First-principles data

HSE06@PBE run on zinc-blende cadmium selenide finished: calculated bandgap energy = 1.38 eV [experiment: band gap 1.7 eV (sphalerite, 300 K, direct)]
MACE-MPA-0+D3(BJ) (machine-learned potential) run on LiNaO [P4/nmm], -2.4% biaxial strain in the (001) plane finished: volume per atom = 9.5 Å3/atom
PBEsol run on B3N2As [P3m1], on the lattice of B3N2P finished: mean nearest-neighbour distance = 1.596 angstrom, average of the 4 shortest interatomic distances from the As site = 1.915 angstrom
MACE-MPA-0 (machine-learned potential) run on V2STe2 [P3m1] finished: volume per atom = 24.1 Å3/atom
r2SCAN run on Au2NiSn [Fm-3m] finished: volume per atom = 16.9 Å3/atom
LAK run on trigonal selenium [P3_121], biaxially strained by +2% in the (0001) plane finished: effective mass of electrons = 0.29 m_e
PBE+D3(BJ) run on CuAlF4 [Cmmm] finished: calculated bandgap energy = 0.58 eV
PBEsol run on zinc-blende ZnSe [F-43m], +1.5% biaxial strain in the (001) plane finished: calculated lowest direct bandgap = 1.115 eV [experiment: unstrained ZnSe (zincblende, F-43m): band gap 2.7 eV (298 K)]